Calculations on rutile iridium(IV) oxide (+1.6% biaxial strain in the (001) plane) with SevenNet-l3i5 (machine-learned potential) yield a strain energy of 6.074 meV atom⁻¹ and an average of the two in-plane principal stresses (tension taken as positive) of 5.385 GPa.
With DFT-PBEsol, we obtain for tetragonal B<sub>3</sub>P<sub>2</sub>Sb [I-4m2, tetragonal] a crystal density of 4.439 g/cm^3, an average distance from each atom to its closest neighbor of 2.025 Å, a lattice parameter a of 3.354 Å, a c-axis length of 14.38 Å and a mean bond length between the B site and its 4 nearest neighbours of 2.065 Å.
With MACE-MPA-0 (machine-learned potential), we obtain for rhombohedral TiSiC<sub>2</sub> [R3m, rhombohedral] (+1.5% biaxial strain in the (0001) plane, other dimensions held) a strain energy of 6.904 meV atom⁻¹ and an average of the two in-plane principal stresses (tension taken as positive) of 5.987 GPa.
Calculations on rhombohedral B<sub>2</sub>AsSb [R3m, rhombohedral] (-3% uniaxial strain along [0001]) with DFT-PBEsol yield a volume of 15 Å³ per atom.